DFT results

[DFT-r2SCAN] Ba₃ZrRu₂O₉ (barium zirconium ruthenium oxide) (P6₃/mmc): formation energy from the elements = -2.6 eV per atom
[DFT-r2SCAN] intermetallic VPd₅Cu₄ (P4/mmm): density of states N(E) averaged over approximately EF ± 0.2 eV = 0.498 states/eV per atom, spin polarization near EF = 27.21 %, maximum atom-resolved spin moment = 1.680 Bohr magnetons
[DFT-PBEsol] Mn2CrGeN (I4/mcm), (100) surface, 10.3 Å film (remark: doubtful): computed energy band gap = 0.0 eV
[DFT-PBEsol] ZrNbCo4 (F-43m): density of states N(E) averaged over approximately EF ± 0.4 eV = 1.366 states/eV per atom, spin polarization near EF = -3.08 %
[r2SCAN+rVV10] Mo₃TiSe₅Te₃ (P1): density of states N(E) averaged over approximately EF ± 0.4 eV = 0.361 states/eV per atom
[DFT-r2SCAN] intermetallic Ir₃Co (P-6m2), (11-20)-oriented surface, 4.0 Å thin film: density of states N(E) averaged over approximately EF ± 0.2 eV = 0.922 states/eV per atom, spin polarization near EF = -5.83 %, maximum atom-resolved spin moment = 2.245 Bohr magnetons
[DFT (LDA)] Rb2RhCo2S4 (Fmmm), (110) surface, 4.9 Å film: electron affinity (EA) = 2.7 eV
[DFT-HSE06] intermetallic Y₂Ir₃CoGa₄ (P-4m2): density of states N(E) averaged over approximately EF ± 0.4 eV = 0.363 states/eV per atom